Within r²SCAN+rVV10, a Sn atom occupying a Nb lattice site (Sn_Nb) in lithium niobite (No. 194) (1 in 8) is found to have a substitutional energy of 6.60 eV.
a (10-10)-oriented HfMo₂N₃ surface (No. 182) (4.3 Å film) was studied in DFT (r2SCAN), where its average distance from each atom to its closest neighbor equals 2.070 Å, its z_max − z_min of the slab's atomic positions equals 2.865 Å and its minimum interatomic distance equals 2.040 Å.
A neutral Ga vacancy (site 4 of 4) in Ga4Al4N7P (Pm) (32-atom cell) was studied in DFT (r2SCAN) (remark: doubtful: the moment doesn't fit the electron count, so bands are partly filled on this k-mesh), where its cell spin magnetic moment equals 1.5 μB and its maximum site-projected spin moment equals 0.550 μB.
Within DFT (r2SCAN), the (10-10) surface of AuCrTe2 (R-3m) (6.8 Å film) is found to have a density of states within about 0.2 eV of the Fermi energy of 0.393 states/eV per atom, a spin polarisation in the vicinity of the Fermi level of 71.37 % and a maximum site-projected spin moment of 3.812 μB.
Mo substituting for Cu in L10 AuCu (P4/mmm) (1 in 16) was studied in MACE-MPA-0 (machine-learned potential), where its substitutional energy equals 1.79 eV.
a (010)-oriented BaYCuSe₃ surface (No. 11) (4.1 Å film) was studied in r²SCAN+SOC (remark: doubtful: it includes the strain energy of another functional's geometry), where its surface energy σ equals 0.55 J/m^2.
a (100)-oriented BaPd₂Al₅ surface (No. 71) (10.4 Å film) was studied in hybrid DFT (HSE06), where its density of states within about 0.2 eV of the Fermi energy equals 0.459 states/eV per atom.
A neutral vacancy on the Hg sublattice (V_Hg) (next to 2 S and 2 Se) in Hg₂Zn₅S₆Se (No. 1) (28-atom cell, from the pure elements) was studied in PET-OMat-S (machine-learned potential), where its defect formation energy equals 1.78 eV.
Within DFT (PBEsol), Ru₄Pt₃ (No. 139) is found to have an atomic volume of 14.0 Å^3/atom.
Within DFT (r2SCAN), Ga₂AlAs₃ (No. 156) is found to have a lattice parameter a of 4.010 Å and a length of lattice vector c of 19.63 Å.
Within DFT (PBEsol), Na8SbSe7 (Cm) (far pair) is found to have an energy of the pair relative to the two isolated defects of -0.473 eV.
Within DFT (r2SCAN), As substituting for Sn in NiAs-type PtSn (P63/mmc) (1 in 24) is found to have a lattice parameter a of 4.130 Å, a length of lattice vector c of 5.468 Å, an average nearest-neighbor distance at the 6-coordinate dopant site of 2.680 Å and a ΔV/V (per-atom volumes) of -0.550 %.
Within DFT (r2SCAN), a Ni atom occupying a Pd lattice site (Ni_Pd) (site 4 of 7) in Pt₅Pd₇ (No. 8) (1 in 21) is found to have a density of states within about 0.4 eV of the Fermi energy of 1.336 states/eV per atom and a spin polarisation in the vicinity of the Fermi level of -19.40 %.
Within hybrid DFT (HSE06), a neutral vacancy on the F sublattice (V_F) in BaAlSiF (No. 129) (32-atom cell) is found to have a computed HOMO-LUMO gap of 0.000 eV.
Within DFT (r2SCAN), a neutral vacancy on the Cu sublattice (V_Cu) (5-fold site) in Sr₂AgCu₃P₄ (No. 115) (30-atom cell, from the pure elements) is found to have a defect formation energy of 1.06 eV.
La₄PdZn (No. 124) was studied in PET-OMAD-S (machine-learned potential), where its formation energy equals -0.37 eV per atom.
Within DFT (PBEsol), a (11-20)-oriented Ga₅N₂As₂Sb surface (No. 160) (7.4 Å film) is found to have a conduction band minimum below the vacuum level of 3.85 eV.
Within DD-RSH-CAM, a Bi atom occupying a Mn lattice site (Bi_Mn) in cesium tetrachloromanganate(II) (No. 12) (1 in 4) (remark: doubtful) is found to have a computed width of the largest electronic gap close to EF of 2.611 eV.
Within MACE-MPA-0 (machine-learned potential), TaNbPd10Ag4 (Cmmm) is found to have a formation energy of -0.29 eV per atom.
Within hybrid DFT (HSE06), the (11-20) surface of Ca2Ni3CuSi2 (P3m1) (4.0 Å film) (remark: doubtful: it includes the strain energy of another functional's geometry) is found to have a surface energy σ of 1.32 J/m^2.
Within PET-MAD-S 1.6 (machine-learned potential), Au₃CuIn (No. 14) is found to have a compression modulus of 104 GPa.
Within BEEF-vdW, a (110)-oriented LaY₅Al₄ surface (No. 123) (10.0 Å film) (remark: doubtful: it includes the strain energy of another functional's geometry) is found to have a surface energy σ of 1.12 J/m^2.
Within hybrid DFT (HSE06), a thin (110)-oriented layer of BaGa₂Al₄ (about 9 Å thick (on the ordered crystal's own axes)) is found to have an electron work function of 3.93 eV.
a (11-20)-oriented MgV₄AlC₂ surface (No. 187) (5.8 Å film) was studied in DFT (PBEsol), where its electron work function equals 3.67 eV.